Calculations on tetragonal MgN<sub>2</sub>Rh<sub>2</sub>Zn (space group #123) with GGA-PBEsol yield a density of 7.588 g/cm³, an average nearest-neighbor distance of 1.998 angstrom, an a-axis lattice constant of 4.289 angstrom, a length of lattice vector c of 3.848 angstrom and an average nearest-neighbor distance at the 4-coordinate Zn site of 2.145 angstrom.
With GGA-PBEsol, we obtain for Cs2AgTaSe4 (space group Fddd) a density of 5.291 g/cm³, an average nearest-neighbor distance of 2.737 angstrom, an a-axis lattice constant of 6.034 angstrom, a length of lattice vector b of 14.45 angstrom, a length of lattice vector c of 25.06 angstrom and an average distance from Ta to its 4 nearest neighbors of 2.413 angstrom.
With r²SCAN, we obtain for triclinic Al<sub>2</sub>As<sub>4</sub>GaIn<sub>3</sub>P<sub>2</sub> (space group #1) a density of 4.668 g/cm³, an average nearest-neighbor distance of 2.444 angstrom, an a-axis lattice constant of 7.112 angstrom, a length of lattice vector b of 7.119 angstrom, a length of lattice vector c of 7.128 angstrom and an average distance from Ga to its 4 nearest neighbors of 2.450 angstrom.
With GGA-PBEsol, we obtain for hexagonal AsAuCa (space group #186) a density of 7.958 g/cm³, an average nearest-neighbor distance of 2.735 angstrom, an a-axis lattice constant of 4.386 angstrom, a length of lattice vector c of 7.815 angstrom and an average nearest-neighbor distance at the 3-coordinate As site of 2.542 angstrom.
With r²SCAN, we obtain for monoclinic O<sub>2</sub>Ra (space group #12) a density of 7.897 g/cm³, an average nearest-neighbor distance of 1.906 angstrom, an a-axis lattice constant of 8.014 angstrom, a length of lattice vector b of 3.943 angstrom, a length of lattice vector c of 3.945 angstrom and an angle between the a and c axes of the conventional cell of 119.5 degrees.
With r²SCAN, we obtain for tetragonal ordered Ga<sub>0.2</sub>Al<sub>0.8</sub>Sb (space group #119) a density of 4.449 g/cm³, an average nearest-neighbor distance of 2.670 angstrom, an a-axis lattice constant of 4.366 angstrom, a length of lattice vector c of 30.79 angstrom and an average nearest-neighbor distance at the 4-coordinate Sb site of 2.671 angstrom.
Calculations on Y3ZrTi2N6 (space group C2/m) with r²SCAN yield a density of 6.079 g/cm³, an average nearest-neighbor distance of 2.247 angstrom, an a-axis lattice constant of 5.619 angstrom, a length of lattice vector b of 9.727 angstrom, a length of lattice vector c of 5.692 angstrom and an angle between the a and c axes of the conventional cell of 109.2 degrees.
Calculations on hexagonal Ag<sub>3</sub>Au<sub>3</sub>Sn<sub>2</sub> (space group #187) with r²SCAN yield a density of 12.61 g/cm³, an average nearest-neighbor distance of 2.945 angstrom, an a-axis lattice constant of 6.065 angstrom, a length of lattice vector c of 4.761 angstrom and an average nearest-neighbor distance at the 12-coordinate Au site of 2.992 angstrom.
Calculations on Au2ZnGeTe4 (space group I-4) with r²SCAN yield a density of 7.235 g/cm³, an average nearest-neighbor distance of 2.670 angstrom, an a-axis lattice constant of 6.247 angstrom, a length of lattice vector c of 12.26 angstrom and an average nearest-neighbor distance at the 4-coordinate Au site of 2.727 angstrom.
Calculations on Ba3CaFe2Se9 (space group P3m1) with GGA-PBEsol (remark: not the ground state) yield a density of 5.292 g/cm³, an average nearest-neighbor distance of 2.615 angstrom, an a-axis lattice constant of 6.644 angstrom, a length of lattice vector c of 10.46 angstrom and a mean distance between the Se site and its first-shell neighbors of 2.483 angstrom.
In the lab, unstrained CdS (hexagonal, P63mc) shows a density of 4.82 g/cm³ (298 K). With r²SCAN, we obtain for rock-salt CdS (space group #225) (-1% (001) biaxial strain) a density of 5.967 g/cm³, an average nearest-neighbor distance of 2.703 angstrom, a min. S–1NN distance of 2.703 angstrom, a longest S bond length in the first coordination shell of 2.752 angstrom and a strain perpendicular to the (001) plane of 0.814 %.
With r²SCAN, we obtain for V2Ni3Pd (space group Pmm2) a density of 8.925 g/cm³, an average nearest-neighbor distance of 2.485 angstrom, an a-axis lattice constant of 2.605 angstrom, a length of lattice vector b of 3.512 angstrom, a length of lattice vector c of 7.817 angstrom and an average distance from Ni to its 12 nearest neighbors of 2.548 angstrom.
Calculations on orthorhombic CoCuPd (space group #44) with GGA-PBEsol yield a density of 10.33 g/cm³, an average nearest-neighbor distance of 2.551 angstrom, an a-axis lattice constant of 2.632 angstrom, a length of lattice vector b of 3.593 angstrom, a length of lattice vector c of 7.780 angstrom and an average nearest-neighbor distance at the 12-coordinate Pd site of 2.594 angstrom.
With r²SCAN, we obtain for HfRhPtAu (space group Pmmm) a density of 17.28 g/cm³, an average nearest-neighbor distance of 2.786 angstrom, an a-axis lattice constant of 3.834 angstrom, a length of lattice vector b of 4.043 angstrom, a length of lattice vector c of 4.175 angstrom and an average nearest-neighbor distance at the 12-coordinate Hf site of 2.842 angstrom.
Calculations on Al3B2NAs4 (space group R3m) with r²SCAN yield a density of 4.201 g/cm³, an average nearest-neighbor distance of 2.084 angstrom, an a-axis lattice constant of 3.567 angstrom, a length of lattice vector c of 44.80 angstrom and a mean distance between the Al site and its first-shell neighbors of 2.209 angstrom.
Calculations on HfTaO4 (space group I41md) with r²SCAN yield a density of 9.625 g/cm³, an average nearest-neighbor distance of 2.037 angstrom, an a-axis lattice constant of 6.835 angstrom, a length of lattice vector c of 6.255 angstrom and an average nearest-neighbor distance at the 6-coordinate Ta site of 2.034 angstrom.
Calculations on tetragonal AgAs<sub>4</sub>Zr<sub>2</sub> (space group #115) with r²SCAN yield a density of 7.027 g/cm³, an average nearest-neighbor distance of 2.693 angstrom, an a-axis lattice constant of 3.740 angstrom, a length of lattice vector c of 9.966 angstrom and an average nearest-neighbor distance at the 4-coordinate Ag site of 2.641 angstrom.
Experiment gives Pt (Fm-3m) a density of 21.5 g/cm³ (cubic, 298 K) and a = 3.931 Å (fcc, 298 K). With GGA-PBEsol, we obtain for face-centered cubic Pt a density of 21.57 g/cm³, an average nearest-neighbor distance of 2.769 angstrom, an a-axis lattice constant of 3.916 angstrom and an average nearest-neighbor distance at the 12-coordinate Pt site of 2.769 angstrom.
Calculations on tetragonal Al<sub>4</sub>InPtY (space group #123) with r²SCAN yield a density of 6.288 g/cm³, an average nearest-neighbor distance of 2.713 angstrom, an a-axis lattice constant of 4.380 angstrom, a length of lattice vector c of 6.976 angstrom and an average nearest-neighbor distance at the 8-coordinate Pt site of 2.577 angstrom.
Experimentally, Se2Ti (P-3m1) has a density of 5.26 g/cm³ (hexagonal) and a = 3.54 Å (CdI2 type). Calculations on 1T-Se<sub>2</sub>Ti with r2SCAN+rVV10 yield a density of 5.173 g/cm³, an average nearest-neighbor distance of 2.549 angstrom, an a-axis lattice constant of 3.542 angstrom, a length of lattice vector c of 6.079 angstrom and an average nearest-neighbor distance at the 6-coordinate Ti site of 2.549 angstrom.
Calculations on tetragonal CoTi<sub>2</sub> (space group #140) with r²SCAN yield a density of 5.817 g/cm³, an average nearest-neighbor distance of 2.515 angstrom, an a-axis lattice constant of 5.842 angstrom, a length of lattice vector c of 5.174 angstrom and an average nearest-neighbor distance at the 15-coordinate Ti site of 2.938 angstrom.
Calculations on orthorhombic Ir<sub>2</sub>Pt (space group #71) with r²SCAN yield a density of 22.05 g/cm³, an average nearest-neighbor distance of 2.713 angstrom, an a-axis lattice constant of 2.753 angstrom, a length of lattice vector b of 3.861 angstrom, a length of lattice vector c of 8.211 angstrom and an average nearest-neighbor distance at the 12-coordinate Pt site of 2.744 angstrom.
Calculations on LiNa3I4 (space group I-42m) with r²SCAN yield a density of 2.934 g/cm³, an average nearest-neighbor distance of 2.895 angstrom, an a-axis lattice constant of 6.944 angstrom, a length of lattice vector c of 13.70 angstrom and an average distance from Na to its 4 nearest neighbors of 3.066 angstrom.
Calculations on tetragonal AlMg<sub>5</sub>Pd (space group #123) with r²SCAN yield a density of 2.971 g/cm³, an average nearest-neighbor distance of 2.793 angstrom, an a-axis lattice constant of 4.495 angstrom, a length of lattice vector c of 7.052 angstrom and an average nearest-neighbor distance at the 12-coordinate Al site of 3.080 angstrom.
Calculations on HfCl2IBr (space group Pc) with HSE06+D3 yield a density of 4.365 g/cm³, an average nearest-neighbor distance of 2.503 angstrom, an a-axis lattice constant of 6.543 angstrom, a length of lattice vector b of 8.686 angstrom, a length of lattice vector c of 6.229 angstrom and an angle between the a and c axes of the conventional cell of 101.3 degrees.
Experiment gives InKTe2 (I4/mcm) a = 8.52, c = 7.39 Å. Calculations on tetragonal InKTe<sub>2</sub> (space group #140) with GGA-PBEsol yield a density of 5.108 g/cm³, an average nearest-neighbor distance of 3.026 angstrom, an a-axis lattice constant of 8.554 angstrom, a length of lattice vector c of 7.271 angstrom and an average nearest-neighbor distance at the 10-coordinate K site of 3.633 angstrom.
Calculations on tetragonal AgGaPd<sub>2</sub>Sr (space group #119) with r²SCAN yield a density of 7.555 g/cm³, an average nearest-neighbor distance of 2.768 angstrom, an a-axis lattice constant of 4.315 angstrom, a length of lattice vector c of 11.29 angstrom and an average nearest-neighbor distance at the 4-coordinate Ag site of 2.629 angstrom.
As measured, NiTe2 (P-3m1) has a density of 7.73 g/cm³ (melonite, calculated from X-ray cell) and a = 3.869, c = 5.308 Å (melonite, cadmium iodide type). Calculations on melonite (NiTe<sub>2</sub>) with r²SCAN yield a density of 7.461 g/cm³, an average nearest-neighbor distance of 2.582 angstrom, an a-axis lattice constant of 3.861 angstrom, a length of lattice vector c of 5.411 angstrom and an average nearest-neighbor distance at the 6-coordinate Ni site of 2.582 angstrom.
With r²SCAN, we obtain for monoclinic Ca<sub>4</sub>La<sub>3</sub>YZn<sub>4</sub> (space group #8) a density of 4.269 g/cm³, an average nearest-neighbor distance of 3.110 angstrom, an a-axis lattice constant of 10.34 angstrom, a length of lattice vector b of 10.34 angstrom, a length of lattice vector c of 7.226 angstrom and an angle between the a and c axes of the conventional cell of 111.0 degrees.
With GGA-PBEsol, we obtain for orthorhombic P<sub>2</sub>Te<sub>5</sub> (space group #43) a density of 4.605 g/cm³, an average nearest-neighbor distance of 2.531 angstrom, an a-axis lattice constant of 11.72 angstrom, a length of lattice vector b of 24.95 angstrom, a length of lattice vector c of 6.903 angstrom and an average nearest-neighbor distance at the 3-coordinate P site of 2.534 angstrom.
Calculations on In2AlSb3 (space group Imm2) with r²SCAN yield a density of 5.196 g/cm³, an average nearest-neighbor distance of 2.728 angstrom, an a-axis lattice constant of 4.544 angstrom, a length of lattice vector b of 13.62 angstrom, a length of lattice vector c of 6.423 angstrom and an average nearest-neighbor distance at the 4-coordinate Sb site of 2.783 angstrom.
With r²SCAN, we obtain for hexagonal AlC<sub>2</sub>SbSc<sub>4</sub> (space group #187) a density of 4.104 g/cm³, an average nearest-neighbor distance of 2.488 angstrom, an a-axis lattice constant of 3.360 angstrom, a length of lattice vector c of 14.59 angstrom and an average nearest-neighbor distance at the 12-coordinate Al site of 3.237 angstrom.